When C10H15NO3 (No. 4) is calculated with r²SCAN+rVV10, the hole mass (at 15° from c) is 7.4 m_e, the hole mass (along b) is 10 m_e and the hole mass (at 15° from the normal to the bc plane) is 16 m_e.

When the neodymium ruthenium boride NdRu4B4 (No. 142) is calculated with r2SCAN meta-GGA, the interband ε2 (3 eV) is 17 and the interband ε2 (5 eV) is 8.7.